Simulation summary

## manganese titanium selenide Mn$_2$TiSe$_4$ (space group Cm), (010) face, film 5.2 angstroms in thickness
PBEsol results
magnetic moment: 0.9 Bohr magnetons per atom

## NiGeO$_3$ (space group R-3), (11-20) face, film 4.9 angstroms in thickness
r2SCAN results
magnetic moment: 0.4 Bohr magnetons per atom

## Co-Pd-Ni compound Co$_4$PdNi (space group P-6m2), (11-20) face, film 6.3 angstroms in thickness
BEEF-vdW results
magnetic moment: 1.4 Bohr magnetons per atom

## yttrium nickelate (space group Pnma), (100) face, film 5.5 angstroms in thickness
r2SCAN results
magnetic moment: 0.2 Bohr magnetons per atom